According to r2SCAN+rVV10, Pm-3m LaCd(110)/Pm-3m HoMg(110) has a work of interfacial separation of 2.14 J m⁻², a shortest nearest-neighbour distance across the interface of 3.09 Å and a ΔΦ (LaCd relative to HoMg) of -0.61 eV.
According to r2SCAN+rVV10 with HSE06 band edges, I4/mmm In(101) on P21/c Bi2O3(010) (remark: this method failed a lab check: a barrier's change between two metals on one substrate) has a ΦBp of 2.51 eV.
At the r2SCAN+rVV10 with HSE06 band edges level, the Fm-3m scandium nitride (100)/P-1 In4Sn3O12(01-1) interface shows a valence band offset (ScN relative to In4Sn3O12) of 3.08 eV and a conduction band offset (ScN relative to In4Sn3O12) of 1.22 eV.
At the r2SCAN+rVV10 level, the 2D heterostructure molybdenum sulfide selenide/tin diselenide shows an interlayer binding energy of 15.08 meV/Å², a van der Waals gap of 3.388 Å and an interfacial dipole step ΔV of 0.061 eV.